α-cristobalite SiO2(101) surface with a single-silanol density of 4.9 nm⁻², reaction O-Hf(C5H5)(NMe2)2* + H → O-Hf(C5H5)(NMe2)* + HNMe2 (ligand's removal by a hydrogen atom; following O-H* + HfCp(NMe2)3 → O-Hf(C5H5)(NMe2)2* + HNMe2; the grafted Hf is bonded to one O of the surface), 1.63 nm² slab cell / r²SCAN+rVV10 (remark: other bonds change too) / zero-point correction to the reaction energy (from the separated reactants to the separated products): 0.27 eV
diamond cubic Si [Fd-3m], Mo on Si's site, charge -1, spin 1/2, about D2d symmetry, nucleus: Si with 3 Si at 2.35 to 2.36 Å and 1 Mo at 2.41 Å, 2.41 Å from the atom with the most spin, mean of 4 alike / DD-PBE0 on HSE06 geometries (remark: the isotropic part lacks core polarization) / isotropic ²⁹Si hyperfine coupling a: 37.4 MHz / axial ²⁹Si hyperfine coupling b (A∥ = a + 2b): 0.92 MHz
H scission step SiHOC(CH3)(CHC(CH3)(O))* → SiOC(CH3)(CHC(CH3)(O))* + H* on the (10-15) facet of Ru / rev-vdW-DF2 (remark: not checked against measurements; a bond is so stretched that an adsorbate may be little more than its pieces) / reaction energy (each species adsorbed separately): -0.70 eV
AlMe2Cl adsorbed on bare amorphous InGaZnO4, coverage 0.86 per nm², intact / ωB97M-V//r²SCAN+rVV10 (remark: not checked against measurements; one small patch, and a learned potential made the glass; at best metastable, as a reacted form is lower in r2SCAN+rVV10) / adsorption energy (against half a free [AlMe2Cl]2 molecule): -2.36 eV
polar orthorhombic (Pca21) HfO2, (101) film at -1% biaxial strain, uniform polarization reversal through the tetragonal structure / r²SCAN+rVV10 (remark: this method missed its lab check; real films switch at far lower fields) / intrinsic coercive field from the path's steepest slope (forward): 18.7 MV/cm / intrinsic coercive field from the path's steepest slope (backward): 19.0 MV/cm
vacancy-compensated, anion-doped Pca2₁ HfO2 with N on 3.12% of anion sites and 1.56% of O sites empty, no applied stress, Hf32O61N2 model cell, single-domain crystal, axis convention: 1 the longest axis, 3 parallel to P on the fluorite-referenced branch / HSE (remark: not checked against measurements) / elastic constant C11: 387 GPa / elastic constant C22: 418 GPa / elastic constant C33: 423 GPa / elastic constant C23: 136 GPa / elastic constant C13: 112 GPa / elastic constant C12: 147 GPa
bare Mo(110), reaction C6H17N2Si* + H2 → SiMe2(NMe2)2 + H* at a full inhibitor layer of bis(dimethylamino)dimethylsilane (bound by SiMe2(NMe2)2 → SiC6H17N2* + ½ H2; 2.0 per nm²), 1.54 nm² cell / RPBE//r²SCAN+rVV10 (remark: r2SCAN+rVV10 missed its lab check on layers' densities and losses; a barrierless path may exist; a higher saddle may lie on the way) / transition-state energy (relative to the separated reactants): 0.17 eV / largest barrier from a minimum on the path itself: 0.92 eV
oxygen vacancy (V_O) close to the interface between amorphous SiO2 and amorphous InGaZnO4, distance to interface 2 = 4.3 Å, in a-SiO2, Si coordination number 2, E_F − E_VBM(a-InGaZnO4) = 0, μ from the O2 molecule / r²SCAN (remark: one site in one model; not converged with the cell's size; not checked against measurements) / formation energy (charge +1): 4.97 eV
amorphous indium zinc oxide with an atomic In:Zn ratio of 2:1, In atom (with a share of the trapped electrons; neighbours O at 2.08, 2.13 and 2.13 Å; nearest metal In at 2.71 Å; 3.49 Å from the defect) at interstitial H (charge -1; as a hydroxyl; nearest metals Zn at 2.2 Å, In at 2.6 Å, Zn at 2.9 Å, In at 3.1 Å and In at 3.1 Å) / HSE06 on r²SCAN geometries (remark: such values missed their lab check, which had only other elements; a learned potential made the glass; the structure isn't a minimum in HSE06; it may ionize in a larger cell; metals trap two of the electrons, and in HSE06 such forms are almost never as stable as charge +1; includes a lasting rearrangement of the glass) / quadrupole coupling C_Q of ¹¹⁵In: 136 MHz / field-gradient asymmetry η: 0.78
Li7Ge2 [Cmmm, no. 65], r2SCAN-relaxed structure, c < a < b / LAK + Boltzmann transport with a constant mean free path (remark: not checked against measurements) / transverse orbital magnetoresistance Δρ/ρ (averaged over three axes, with field times mean free path at 100 T nm): 0.93 % / transverse orbital magnetoresistance Δρ/ρ (averaged over three axes, with field times mean free path at 1000 T nm): 43 % / longitudinal orbital magnetoresistance Δρ/ρ (averaged over three axes, with field times mean free path at 100 T nm): 0.41 % / longitudinal orbital magnetoresistance Δρ/ρ (averaged over three axes, with field times mean free path at 1000 T nm): 19 %
β-Si3N4 [P63/m, no. 176], Fe_Si, charge -2, spin 2, about Cs symmetry, nucleus: Si with 4 N at 1.65 to 1.76 Å, 3.02 Å from the atom with the most spin, mean of 2 alike / DD-PBE0 on HSE06 geometries (remark: the isotropic part lacks core polarization) / isotropic ²⁹Si hyperfine coupling a: -1.34 MHz / axial ²⁹Si hyperfine coupling b (A∥ = a + 2b): -0.58 MHz
the gas-phase reaction RuCpEt(CO)2 + H2O → RuCp(OH)(CO)2 + C2H6 / ωB97M-V//PBE0-D3(BJ) (remark: not checked against measurements) / reaction enthalpy at 298 K: 23.6 kJ/mol / Gibbs energy of reaction at 298 K and 1 bar: 21 kJ/mol / Gibbs energy of reaction at 500 K and 1 bar: 18 kJ/mol / Gibbs energy of reaction at 700 K and 1 bar: 16 kJ/mol